First-principles data

crystal & symmetry & theory & calculated direct gap Eg^dir [eV] \\
\hline
NaCu3Se2 & C2/m & HSE06 hybrid DFT & 0.84 \\